rock salt mercury sulfide (#225) by r²SCAN+D3(BJ) (remark: doubtful) → relative energy E_rel (reference: P3221 structure) 148.6 meV per atom